| crystal | symmetry | case | theory | remark | result | measured |
|---|---|---|---|---|---|---|
| ZnIn4Sb4S | R3m, rhombohedral | - | DFT-r2SCAN | - | density 5.347 g/cm3; average nearest-neighbor distance ⟨dNN⟩ 2.700 Å; lattice constant a 4.536 Å; c 54.57 Å; mean distance d_avg of the 4 nearest atoms from the Zn site 2.668 Å | - |
| cobalt zirconium nickel silicide CoZrNi2Si4 | Pmm2, orthorhombic | - | DFT-PBEsol | - | density 6.189 g/cm3; average nearest-neighbor distance ⟨dNN⟩ 2.377 Å; lattice constant a 2.979 Å; b-axis length 3.213 Å; c 10.65 Å; mean distance d_avg of the 10 nearest atoms from the Zr site 2.864 Å | - |
| rock-salt CoO | Fm-3m | +0.8% biaxial strain in the (110) plane | DFT-PBEsol | not the ground state | density 6.946 g/cm3; average nearest-neighbor distance ⟨dNN⟩ 2.067 Å; shortest Co–X distance (X in the first shell) 2.067 Å; maximum distance from Co to its first-shell neighbors 2.096 Å; strain along the (110) plane normal -1.988 % | unstrained CoO (NaCl structure, Fm-3m): density = 6.438 g/cm³ |
| yttrium phosphide YP | Fm-3m, cubic | - | DFT-PBEsol | - | density 4.524 g/cm3; average nearest-neighbor distance ⟨dNN⟩ 2.802 Å; lattice constant a 5.604 Å; mean distance d_avg of the 6 nearest atoms from the Y site 2.802 Å | density = 4.32 g/cm³ (X-ray), a = 5.661 Å (NaCl type) |
| Mn3Co5Pd2 intermetallic | P3m1, trigonal | - | DFT-r2SCAN | - | density 8.650 g/cm3; average nearest-neighbor distance ⟨dNN⟩ 2.534 Å; lattice constant a 2.698 Å; c 20.47 Å; mean distance d_avg of the 12 nearest atoms from the Mn site 2.652 Å | - |
| PtPd2Cu9 intermetallic | I4/mmm, tetragonal | 56% unlike-species pairs, I4/mmm ordering | DFT-r2SCAN | - | density 10.88 g/cm3; average nearest-neighbor distance ⟨dNN⟩ 2.596 Å; lattice constant a 5.198 Å; c 22.14 Å | - |
| AgPt7 intermetallic | R-3m, rhombohedral | - | DFT-r2SCAN | - | density 19.72 g/cm3; average nearest-neighbor distance ⟨dNN⟩ 2.783 Å; lattice constant a 2.783 Å; c 55.50 Å; mean distance d_avg of the 12 nearest atoms from the Pt site 2.796 Å | - |
| cobalt chloride CoCl3 | P-31m, trigonal | - | r2SCAN+rVV10 | - | density 3.409 g/cm3; average nearest-neighbor distance ⟨dNN⟩ 2.237 Å; lattice constant a 5.707 Å; c 5.710 Å; shortest interatomic distance involving Co 2.237 Å | - |
| Po3As2 | R-3m, rhombohedral | - | r2SCAN+D3(BJ) | - | density 8.690 g/cm3; average nearest-neighbor distance ⟨dNN⟩ 2.954 Å; lattice constant a 4.190 Å; c 29.28 Å; mean distance d_avg of the 6 nearest atoms from the As site 2.993 Å | - |
| Pd2PtSn4 intermetallic | C2/m, monoclinic | - | DFT-r2SCAN | - | density 9.811 g/cm3; average nearest-neighbor distance ⟨dNN⟩ 2.701 Å; lattice constant a 13.18 Å; b-axis length 3.814 Å; c 6.706 Å; conventional unit-cell parameter β 117.5 ° | - |
| Pt5Cu | P-6m2 | - | DFT-PBEsol | - | density 19.72 g/cm3; average nearest-neighbor distance ⟨dNN⟩ 2.672 Å; lattice constant a 2.712 Å; c 13.73 Å; mean distance d_avg of the 12 nearest atoms from the Pt site 2.757 Å | - |
| sodium iron ruthenium selenide Na2FeRuSe6 | R-3, rhombohedral | - | DFT-PBEsol | - | density 5.663 g/cm3; average nearest-neighbor distance ⟨dNN⟩ 2.491 Å; lattice constant a 6.952 Å; c 14.22 Å; mean distance d_avg of the 2 nearest atoms from the Se site 2.448 Å | - |
| Al4CN2S | I-42m, tetragonal | - | DFT-HSE06 | - | density 2.977 g/cm3; average nearest-neighbor distance ⟨dNN⟩ 1.972 Å; lattice constant a 4.681 Å; c 9.165 Å; mean distance d_avg of the 4 nearest atoms from the S site 2.264 Å | - |
| CuAgC8As6 | Cm, monoclinic | - | r2SCAN+D3(BJ) | - | density 4.836 g/cm3; average nearest-neighbor distance ⟨dNN⟩ 1.665 Å; lattice constant a 12.13 Å; b-axis length 7.439 Å; c 6.100 Å; conventional unit-cell parameter β 116.6 ° | - |
| zirconium nickel silicide Zr2NiSi | Amm2, orthorhombic | - | DFT-r2SCAN | - | density 6.413 g/cm3; average nearest-neighbor distance ⟨dNN⟩ 2.555 Å | - |
| In4SiS3 | Cmmm | - | DFT-r2SCAN | - | density 5.509 g/cm3; average nearest-neighbor distance ⟨dNN⟩ 2.761 Å | - |